compound, symmetry, case, method, volume change [%]
SrPdCuGe₂, #119, under 16 GPa pressure, r2SCAN meta-GGA, -12.79